Calculated properties

crystal & case & functional & remark & activation energy from the adsorbed state [eV] & apparent barrier referenced to separated reactants [eV] & E$_b$,rev referenced to the adsorbed products [eV] & overall activation energy, largest rise from any state to a later one, with desorption included [eV] \\
\hline
α-cristobalite SiO2(101) with 4.9 single silanols per nm² & reaction O-Ga(NMe2)2* + H → O-Ga(NMe2)* + HNMe2 (ligand's removal by a hydrogen atom; following O-H* + Ga(NMe2)3 → O-Ga(NMe2)2* + HNMe2; the grafted Ga is bonded to one O and one OH of the surface), 1.63 nm² cell & ωB97M-V//r²SCAN+rVV10 with a CCSD(T) cluster correction & not checked against measurements; the saddle may be that of another motion & 0.13 & 0.13 & 1.73 & 0.99 \\